Simulation summary

indium niobium oxide InNbO₃ (space group R3̄); r2SCAN+SOC; valence spin splitting 0.00 meV; valence spin splitting coefficient α 0.00 eV Å; conduction spin splitting 0.00 meV; conduction spin splitting coefficient α 0.00 eV Å
Cl2 F6 Rb3 Ta1 (space group C2/m); r²SCAN; cohesive energy with spin-orbit coupling 4.50 eV/atom